DFT results

LDA gives the (110) facet of SnGe2 in Imma, #74 (9.9 Å film, hydrogen-capped) (remark: doubtful: it includes the strain energy of another functional's geometry) a γ (relative to bulk and molecular H2) of 0.333 J/m2. PBEsol gives the (110) facet of Si in C2/m, #12 (10.8 Å film, hydrogen-capped) a γ (relative to bulk and molecular H2) of 0.132 J/m2. r2SCAN predicts that the (010) facet of GeSi5 in P2/c, #13 (10.9 Å film, hydrogen-capped) (remark: doubtful: the cell's symmetry or starting geometry may have kept it from a lower structure) has a γ (relative to bulk and molecular H2) of 0.576 J/m2. HSE06 predicts that the (100) facet of ordered Si0.5Sn0.5 in Pmna, #53 (4.2 Å film, hydrogen-capped) (remark: doubtful: it includes the strain energy of another functional's geometry) has a γ (relative to bulk and molecular H2) of 0.188 J/m2. LAK gives the (100) facet of Ge in P43212, #96 (5.9 Å film, hydrogen-capped) (remark: doubtful: it includes the strain energy of another functional's geometry) a γ (relative to bulk and molecular H2) of 0.212 J/m2. vdW-DF2 gives the (010) surface of Sn2GeSi in P21/m (4.3 Å film, hydrogen-capped) (remark: doubtful: it includes the strain energy of another functional's geometry) a γ (relative to bulk and molecular H2) of 0.400 J/m2. LDA predicts that the (010) facet of Ge5Si in P21/m, #11 (6.0 Å film, hydrogen-capped) (remark: doubtful: it includes the strain energy of another functional's geometry) has a γ (relative to bulk and molecular H2) of 0.262 J/m2.